We ran ωB97M-V//ωB97X-D3(BJ) on the gas-phase ion-pair formation e⁻ + OsH4 → OsH3⁺ + H⁻ + e⁻ (remark: not checked against measurements) and found that its thermodynamic threshold energy at 0 K is 10.61 eV.

When dissociative ionization of gas-phase PdOBr by electron impact to give PdBr⁺ + O + 2e⁻ is calculated with PBE0-D3(BJ)//ωB97X-D3(BJ) (remark: not checked against measurements), the thermodynamic threshold energy at 0 K is 11.71 eV.

We ran B2GP-PLYP-D3(BJ)//ωB97X-D3(BJ) on the gas-phase ion-pair formation e⁻ + Pd(acac)2 → Pd(acac)⁺ + acac⁻ + e⁻ (acac: acetylacetonato) (remark: not checked against measurements) and found that its thermodynamic threshold energy at 0 K is 8.31 eV.

We ran B2GP-PLYP-D3(BJ)//ωB97X-D3(BJ) on the gas-phase dissociative ionization e⁻ + HiPr-fmd → iPr-fmd + H⁺ + 2 e⁻ (parent molecule: N,N'-diisopropylformamidine) (remark: this method's mean absolute error is over its lab check's limit) and found that its thermodynamic threshold energy at 0 K is 17.69 eV.

When the gas-phase dissociative electron attachment e⁻ + SbCl2(NHMe) → SbCl(NHMe) + Cl⁻ is calculated with ωB97M-V//ωB97X-D3(BJ) (remark: not checked against measurements), the thermodynamic threshold energy at 0 K is -0.09 eV.

We ran PBE0-D3(BJ)//ωB97X-D3(BJ) on the gas-phase dissociative electron attachment e⁻ + In(OMe) → In⁻ + OCH3 (remark: not checked against measurements; an atom's spin-orbit lowering may be too small) and found that its thermodynamic threshold energy at 0 K is 2.86 eV.

When the gas-phase dissociative ionization e⁻ + W(O)H2 → WH2 + O⁺ + 2 e⁻ is calculated with ωB97M-V//ωB97X-D3(BJ) (remark: not checked against measurements), the thermodynamic threshold energy at 0 K is 21.33 eV.

When the gas-phase dissociative electron attachment e⁻ + EtNH2 → C2H5 + NH2⁻ (parent molecule: ethylamine) is calculated with PBE0-D3(BJ)//ωB97X-D3(BJ) (remark: not checked against measurements), the thermodynamic threshold energy at 0 K is 2.94 eV.

We ran PBE0-D3(BJ)//ωB97X-D3(BJ) on dissociative electron attachment to gas-phase CoCl2(PH3) yielding CoCl(PH3)⁻ + Cl (remark: not checked against measurements) and found that its thermodynamic threshold energy at 0 K is 2.74 eV.

When the dissociation of an isolated W(O)H molecule into WO and H⁻ upon capture of a free electron is calculated with PBE0-D3(BJ)//ωB97X-D3(BJ) (remark: not checked against measurements; a ground state's spin is unsure), the thermodynamic threshold energy at 0 K is 2.28 eV.

We ran PBE0-D3(BJ)//ωB97X-D3(BJ) on free-electron attachment to gas-phase In(SH) producing the atomic indium anion and neutral SH (remark: not checked against measurements; an atom's spin-orbit lowering may be too small) and found that its thermodynamic threshold energy at 0 K is 2.82 eV.

When the gas-phase dissociative ionization e⁻ + LaMe3 → LaMe2 + CH3⁺ + 2 e⁻ is calculated with B2GP-PLYP-D3(BJ)//ωB97X-D3(BJ) (remark: not checked against measurements), the thermodynamic threshold energy at 0 K is 12.41 eV.

When the gas-phase dissociative ionization e⁻ + ReO(NMe2) → ReO + NMe2⁺ + 2 e⁻ is calculated with ωB97M-V//ωB97X-D3(BJ) (remark: not checked against measurements; a ground state's spin is unsure; lacks the spin-orbit correction; the ion is taken intact, though it has a lower isomer), the thermodynamic threshold energy at 0 K is 12.69 eV.

When the gas-phase dissociative ionization e⁻ + Ni(CO)2(SMe2) → Ni(CO)(SMe2) + CO⁺ + 2 e⁻ is calculated with ωB97M-V//ωB97X-D3(BJ) (remark: not checked against measurements), the thermodynamic threshold energy at 0 K is 15.51 eV.

When the gas-phase dissociative ionization e⁻ + SbH2(OEt) → SbH2 + OEt⁺ (rearranged) + 2 e⁻ is calculated with r2SCAN-D4//ωB97X-D3(BJ) (remark: not checked against measurements), the thermodynamic threshold energy at 0 K is 8.94 eV.

When the gas-phase dissociative electron attachment e⁻ + nPr → C2H5 + CH2⁻ (parent molecule: propyl radical) is calculated with PBE0-D3(BJ)//ωB97X-D3(BJ) (remark: not checked against measurements), the thermodynamic threshold energy at 0 K is 3.60 eV.

When the gas-phase dissociative ionization e⁻ + Sc(NH2)2 → Sc(NH2)⁺ + NH2 + 2 e⁻ is calculated with PBE0-D3(BJ)//ωB97X-D3(BJ) (remark: not checked against measurements), the thermodynamic threshold energy at 0 K is 9.88 eV.

When AlH2⁻ formation through loss of neutral NH3 in DEA to gaseous AlH2(NH3) is calculated with B2GP-PLYP-D3(BJ)//ωB97X-D3(BJ) (remark: not checked against measurements), the thermodynamic threshold energy at 0 K is 0.02 eV.

We ran PBE0-D3(BJ)//ωB97X-D3(BJ) on the gas-phase dissociative ionization e⁻ + CoHF → CoF⁺ + H + 2 e⁻ (remark: not checked against measurements) and found that its thermodynamic threshold energy at 0 K is 11.52 eV.

When the gas-phase dissociative electron attachment e⁻ + SiHF2Cl → SiF2Cl + H⁻ is calculated with B2GP-PLYP-D3(BJ)//ωB97X-D3(BJ) (remark: not checked against measurements), the thermodynamic threshold energy at 0 K is 3.54 eV.

When the dissociation of an isolated CHFClBr molecule into CHClBr and F⁻ upon capture of a free electron is calculated with r2SCAN-D4//ωB97X-D3(BJ) (remark: not checked against measurements), the thermodynamic threshold energy at 0 K is 1.19 eV.

We ran B2GP-PLYP-D3(BJ)//ωB97X-D3(BJ) on the gas-phase dissociative electron attachment e⁻ + Sn(O)Me2 → SnMe2⁻ + O (remark: not checked against measurements) and found that its thermodynamic threshold energy at 0 K is 2.96 eV.

We ran PBE0-D3(BJ)//ωB97X-D3(BJ) on the gas-phase dissociative electron attachment e⁻ + WF5(OEt) → WF5 + OEt⁻ (remark: not checked against measurements) and found that its thermodynamic threshold energy at 0 K is 2.33 eV.

We ran r2SCAN-D4//ωB97X-D3(BJ) on the gas-phase dissociative ionization e⁻ + BCl(OiPr) → BCl⁺ + OiPr + 2 e⁻ (remark: not checked against measurements) and found that its thermodynamic threshold energy at 0 K is 13.98 eV.